## β-silicon nitride, Al_Si-C_Si, charge 0, spin 1/2, about C1 symmetry, nucleus: N with 3 Si at 1.74 to 1.75 Å, 2.82 Å from the atom with the most spin
r2SCAN on HSE06 geometries results
remark: in a test radical the isotropic part was over 25% off the all-electron value
isotropic ¹⁴N hfcc: 6.41 MHz
¹⁴N dipolar HFCC A_dip (A∥ = A_iso + 2A_dip): 3.44 MHz

## wurtzite aluminum nitride (P63mc, no. 186), B_Al-v_Al, charge -2, spin 1/2, about C1 symmetry, nucleus: N with 4 Al at 1.88 to 1.90 Å, 2.91 Å from the atom with the most spin
DD-PBE0 on HSE06 geometries results
isotropic ¹⁴N hfcc: 2.60 MHz
¹⁴N dipolar HFCC A_dip (A∥ = A_iso + 2A_dip): 1.40 MHz
quadrupolar coupling constant CQ for nitrogen-14: -0.07 MHz
atomic spin population (Voronoi partitioning): 0.022 electrons

## disilicon dinitride oxide (Cmc21, no. 36), point defect Cu_Si, charge -1, spin 1, about C1 symmetry, nucleus: N with 2 Si at 1.67 Å and 1 Cu at 1.87 Å, 1.87 Å from the atom with the most spin
HSE results
isotropic ¹⁴N hfcc: 8.46 MHz
¹⁴N dipolar HFCC A_dip (A∥ = A_iso + 2A_dip): 4.67 MHz
quadrupolar coupling constant CQ for nitrogen-14: -1.74 MHz
EFG asymmetry (Vxx − Vyy)/Vzz: 0.30
atomic spin population (Voronoi partitioning): 0.185 electrons
local s-channel spin population (PAW-sphere projection): 0.008 electrons

## α-gallium(III) nitride, point defect Co_i, charge +1, spin 1, about C3v symmetry, nucleus: N with 4 Ga at 1.94 to 1.96 Å, 5.55 Å from the atom with the most spin, mean of 3 alike
PBEsol on HSE06 geometries results
isotropic ¹⁴N hfcc: 0.78 MHz
¹⁴N dipolar HFCC A_dip (A∥ = A_iso + 2A_dip): 0.13 MHz
quadrupolar coupling constant CQ for nitrogen-14: 0.08 MHz
atomic spin population (Voronoi partitioning): 0.005 electrons